First-principles data

## zinc-blende InP (space group F-43m), interstitial Zn
HSE06 hybrid DFT results
distance from the Zn atom to its nearest neighbour, P (charge +2): 2.49 Å
distance from the Zn atom to its nearest neighbour, P (charge +1): 2.50 Å

## zinc-blende AlP (space group F-43m), interstitial Zn
HSE06 hybrid DFT results
distance from the Zn atom to its nearest neighbour, P (charge +1): 2.41 Å
distance from the Zn atom to its nearest neighbour, Al (charge 0): 2.50 Å